- amorphous Hf62La22Zr16 oxynitride with 45% N: r2SCAN+rVV10 (remark: a learned potential made the glass) density ρ 8.349 g/cm3, E 143 GPa, average number of nearest neighbors per cation 5.96, mean bond length ⟨d⟩ 2.237 Å, per-atom formation energy -2.79 eV/atom
- Se59Ge41 glass: r2SCAN+rVV10 (remark: a learned potential made the glass) density ρ 4.482 g/cm3, E 21.2 GPa, average number of nearest neighbors per atom 2.79, mean bond length ⟨d⟩ 2.423 Å, per-atom formation energy -0.171 eV/atom
- Ge33S30Se29Si8 glass: r2SCAN+rVV10 (remark: a learned potential made the glass) density ρ 3.665 g/cm3, E 22.9 GPa, average number of nearest neighbors per atom 2.78, mean bond length ⟨d⟩ 2.335 Å, per-atom formation energy -0.276 eV/atom
- glassy Ni83P17: r²SCAN (remark: a learned potential made the glass) density ρ 8.341 g/cm3, average number of nearest neighbors per atom 11.9, mean bond length ⟨d⟩ 2.456 Å, per-atom formation energy -0.183 eV/atom
- Te58Se32Ge10 glass: r2SCAN+rVV10 (remark: a learned potential made the glass) density ρ 5.219 g/cm3, E 18.3 GPa, average number of nearest neighbors per atom 2.32, mean bond length ⟨d⟩ 2.628 Å, per-atom formation energy 0.0251 eV/atom
- ZrO2-HfO2-Ta2O5 glass (molar ratio 80:14.7:5.3): r2SCAN+rVV10 (remark: a learned potential made the glass) density ρ 6.364 g/cm3, E 138 GPa, average number of nearest neighbors per cation 6.47, mean bond length ⟨d⟩ 2.113 Å, per-atom formation energy -3.60 eV/atom
- Ca0.35Al0.33Si0.32O0.99N0.33 glass: r2SCAN+rVV10 (remark: a learned potential made the glass) density ρ 2.917 g/cm3, E 109 GPa, average number of nearest neighbors per cation 4.83, mean bond length ⟨d⟩ 2.054 Å, per-atom formation energy -2.71 eV/atom
- In2O3-Ga2O3-SnO2 glass (molar ratio 29.9:27.6:42.5): r2SCAN+rVV10 (remark: a learned potential made the glass) density ρ 6.320 g/cm3, E 112 GPa, average number of nearest neighbors per cation 5.33, mean bond length ⟨d⟩ 2.052 Å, per-atom formation energy -1.85 eV/atom
- amorphous Ta75Ti25 oxide: r2SCAN+rVV10 (remark: a learned potential made the glass) density ρ 6.880 g/cm3, E 97.4 GPa, average number of nearest neighbors per cation 5.60, mean bond length ⟨d⟩ 1.949 Å, per-atom formation energy -3.09 eV/atom
- Al2O3–TiO2–B2O3–SiO2 glass (29.5 mol% Al2O3, 30.2 mol% TiO2, 14.4 mol% B2O3, 25.9 mol% SiO2): r2SCAN+rVV10 (remark: a learned potential made the glass) density ρ 2.859 g/cm3, E 89.7 GPa, average number of nearest neighbors per cation 4.26, mean bond length ⟨d⟩ 1.735 Å, per-atom formation energy -3.02 eV/atom
- Te57Ge29Si14 glass: r2SCAN+rVV10 (remark: a learned potential made the glass) density ρ 4.979 g/cm3, E 23.9 GPa, average number of nearest neighbors per atom 2.82, mean bond length ⟨d⟩ 2.629 Å, per-atom formation energy 0.0401 eV/atom
- La0.61Al0.39O1.19N0.21 glass: r2SCAN+rVV10 (remark: a learned potential made the glass) density ρ 5.331 g/cm3, E 93.5 GPa, average number of nearest neighbors per cation 5.52, mean bond length ⟨d⟩ 2.290 Å, per-atom formation energy -3.20 eV/atom
- SiO2–SrO–Y2O3 glass (57.1 mol% SiO2, 33 mol% SrO, 9.9 mol% Y2O3): a learned potential density ρ 3.596 g/cm3, atomic density 68.38 atoms/nm³, coordination number averaged over all cations 5.388
- As36S31Sb20In13 glass: r2SCAN+rVV10 (remark: a learned potential made the glass) density ρ 4.879 g/cm3, E 34.5 GPa, average number of nearest neighbors per atom 3.16, mean bond length ⟨d⟩ 2.587 Å, per-atom formation energy -0.142 eV/atom
- amorphous Al39La33Hf21Si7 oxynitride with 28% N: r2SCAN+rVV10 (remark: a learned potential made the glass) density ρ 5.799 g/cm3, E 113 GPa, average number of nearest neighbors per cation 5.35, mean bond length ⟨d⟩ 2.178 Å, per-atom formation energy -2.91 eV/atom
- amorphous Al76Si24 oxynitride with 48% N: r2SCAN+rVV10 (remark: a learned potential made the glass) density ρ 3.080 g/cm3, E 197 GPa, average number of nearest neighbors per cation 4.24, mean bond length ⟨d⟩ 1.823 Å, per-atom formation energy -2.19 eV/atom